{"compound": "Ba2Mg6Sn3", "space_group": "P-62m", "method": "r2SCAN", "formation energy [eV/atom]": -0.43}
{"compound": "Rb3Pa2S5Cl2", "space_group": "I4/mmm", "method": "r²SCAN+rVV10", "formation energy [eV/atom]": -1.94}